Calculated properties

Within HSE06 hybrid DFT, Si<sub>35</sub>C<sub>37</sub> (P3m1) is found to have a calculated energy band gap of 3.10 eV.
Within r2SCAN meta-GGA, Cu3S2 (R-3m) is found to have a formation energy from the elements of -0.24 eV per atom.